[r²SCAN molecular dynamics] rearranged form of amorphous SiO2 with F, one impact of a neutral 25 eV Ar atom, normal incidence, impact parameters 0.56 Å to F (1.4 Å deep) and 0.92 Å to Si (2.3 Å deep), slab at 0 K, depth measured from the topmost host atom, positive inward (remark: the total energy wasn't well conserved; one trajectory, not a mean; a learned potential made the glass): gain in potential energy (at 1.2 fs) = -0.02 eV, gain in potential energy (at 7.1 fs) = 0.13 eV, gain in potential energy (at 13.1 fs) = 1.95 eV, gain in potential energy (at 19.8 fs) = 8.56 eV, gain in potential energy (at 30.8 fs) = 5.44 eV, gain in potential energy (at 48 fs) = 9.64 eV
[r²SCAN molecular dynamics] single-layer MoS2 nanosheet, one impact of a neutral 15 eV Ar atom, incident along the normal, aimed at a point 0.1 Å from the highest Mo atom, on a line that passes 1.77 Å from S at the top and 1.80 Å from S at the top, slab at 0 K, depths below the host's highest atom, negative above it (remark: one trajectory, not a mean): gain in potential energy (at 75.4 fs) = 9.59 eV, gain in potential energy (at 93.7 fs) = 8.66 eV, gain in potential energy (at 109.1 fs) = 4.82 eV, gain in potential energy (at 123.8 fs) = 3.64 eV, gain in potential energy (at 166.7 fs) = 5.86 eV, gain in potential energy (at 377.2 fs) = 5.74 eV
[r²SCAN molecular dynamics] pristine Si(100) in the p(2×2) buckled-dimer reconstruction after an uptake of 5.1 F atoms nm⁻², recoil ejection of F from the surface, T = 0 K, cell area A = 1.18 nm², E_recoil = 6.887 eV, outward and ⊥ surface, outermost F bound to 1 surface Si, single trajectory: gain in potential energy (at 6.74 fs) = 1.63 eV, gain in potential energy (at 14.88 fs) = 3.35 eV, gain in potential energy (at 25.3 fs) = 4.56 eV, gain in potential energy (at 36.26 fs) = 5.27 eV, gain in potential energy (at 52.2 fs) = 5.72 eV
[r²SCAN molecular dynamics] pristine platinum (111) surface, one impact of a neutral 6.8 eV Xe atom, incident at 30° from the normal, on a line that passes 0.41 Å from Pt at the top and 0.81 Å from Pt 2.3 Å below the top, slab at 0 K, depths below the host's highest atom, negative above it (remark: one trajectory, not a mean): gain in potential energy (at 129.6 fs) = 2.31 eV, gain in potential energy (at 171.6 fs) = 2.36 eV, gain in potential energy (at 207.6 fs) = 2.95 eV, gain in potential energy (at 243.6 fs) = 2.88 eV, gain in potential energy (at 279.6 fs) = 2.53 eV, gain in potential energy (at 321.6 fs) = 2.01 eV
[r²SCAN molecular dynamics] Cl-terminated Si0.5Ge0.5(100)-(2×1) (one Cl per dimer atom), one impact of a neutral 50 eV Ar atom, incident along the normal, aimed at a point 0.1 Å from the middle of the widest gap between the top atoms, on a line that passes 1.85 Å from Ge 1.2 Å below the top and 0.23 Å from Ge 2.5 Å below the top, slab at 0 K, depths below the host's highest atom, negative above it (remark: one trajectory, not a mean): gain in potential energy (at 0.8 fs) = -0.03 eV, gain in potential energy (at 5 fs) = 0.03 eV, gain in potential energy (at 9.2 fs) = 0.32 eV, gain in potential energy (at 13.4 fs) = 0.88 eV, gain in potential energy (at 17.6 fs) = 1.21 eV, gain in potential energy (at 21.9 fs) = 0.97 eV
[r²SCAN molecular dynamics] restructured a-Si3N4 with NH2 and NH, one impact of a neutral 50 eV Ar atom, normal incidence, impact parameters 1.12 Å to N (4.2 Å deep) and 0.41 Å to Si (5.2 Å deep), slab at 0 K, depth measured from the topmost host atom, positive inward (remark: one trajectory, not a mean; a learned potential made the glass): gain in potential energy (at 0.8 fs) = -0.01 eV, gain in potential energy (at 5 fs) = 0.06 eV, gain in potential energy (at 9.2 fs) = 0.28 eV, gain in potential energy (at 13.4 fs) = 0.61 eV, gain in potential energy (at 17.6 fs) = 0.99 eV, gain in potential energy (at 21.9 fs) = 2.30 eV
[r²SCAN molecular dynamics] graphite(0001), one impact of a neutral 56 eV Ar atom, incident along the normal, on a line that passes 0.70 Å from C at the top and 0.72 Å from C at the top, slab at 0 K, depths below the host's highest atom, negative above it (remark: the total energy wasn't well conserved; one trajectory, not a mean): gain in potential energy (at 0.8 fs) = -0.02 eV, gain in potential energy (at 4.7 fs) = 0.31 eV, gain in potential energy (at 8.7 fs) = 3.05 eV, gain in potential energy (at 13 fs) = 13.50 eV, gain in potential energy (at 17 fs) = 24.68 eV, gain in potential energy (at 18.2 fs) = 25.73 eV
[r²SCAN molecular dynamics] uncovered (-111) face of HfO2 in the monoclinic phase, one impact of a neutral 25 eV Ar atom, normal incidence, impact parameters 0.83 Å to O (1.0 Å deep) and 1.46 Å to Hf (1.5 Å deep), slab at 0 K, depth measured from the topmost host atom, positive inward (remark: one trajectory, not a mean): gain in potential energy (at 1.2 fs) = -0.03 eV, gain in potential energy (at 7.1 fs) = 0.00 eV, gain in potential energy (at 13 fs) = 0.45 eV, gain in potential energy (at 19.1 fs) = 2.99 eV, gain in potential energy (at 25.9 fs) = 8.06 eV, gain in potential energy (at 36.3 fs) = 14.16 eV
[r²SCAN molecular dynamics] clean (10-10) surface of AlN, recoil ejection of N from the surface, outermost N atom with 3 N-Al bonds to the surface, 11.28 eV recoil along the outward surface normal, 0.93 nm² cell, 0 K, single trajectory: gain in potential energy (at 4.4 fs) = 1.34 eV, gain in potential energy (at 9.35 fs) = 4.27 eV, gain in potential energy (at 14.42 fs) = 6.66 eV, gain in potential energy (at 21.83 fs) = 7.44 eV, gain in potential energy (at 30.13 fs) = 7.94 eV, gain in potential energy (at 39.3 fs) = 8.33 eV
[r²SCAN molecular dynamics] bare W(100), one impact of a neutral 15 eV He atom, incident along the normal, on a line that passes 1.41 Å from W at the top and 1.74 Å from W at the top, slab at 0 K, depths below the host's highest atom, negative above it (remark: one trajectory, not a mean): gain in potential energy (at 84.8 fs) = 1.24 eV
[r²SCAN molecular dynamics] initially bare TiN(100), then modified (added Cl: 1.4 per nm²), recoil ejection of Cl from the surface, kick along the outward normal to the Cl atom, which has 1 Cl-Ti bond to the surface and is outermost, 0.71 nm² cell at 0 K, one trajectory after a recoil of 4.477 eV (remark: the fragment may still share charge with the slab where its flight was stopped): gain in potential energy (at 10.5 fs) = 0.59 eV, gain in potential energy (at 22.88 fs) = 1.46 eV, gain in potential energy (at 37.06 fs) = 2.13 eV, gain in potential energy (at 50.33 fs) = 2.45 eV, gain in potential energy (at 67.17 fs) = 2.60 eV
[r²SCAN molecular dynamics] pristine ruthenium (0001) surface, one impact of a neutral 5 eV H atom, θ_i = 0° from the normal, aim point 0.1 Å off the topmost Ru, impact parameter b = 0.10 Å (top Ru) and 1.48 Å (Ru, 2.0 Å deep), T_slab = 0 K, depth = 0 at the topmost host atom, positive downward (remark: one trajectory, not a mean; leaves out the loss to the electrons, which may be larger): gain in potential energy (at 0.3 fs) = -0.38 eV, gain in potential energy (at 2.2 fs) = -1.66 eV, gain in potential energy (at 3.9 fs) = -2.52 eV, gain in potential energy (at 5.8 fs) = 4.93 eV, gain in potential energy (at 6.7 fs) = 1.43 eV, gain in potential energy (at 8.5 fs) = -2.46 eV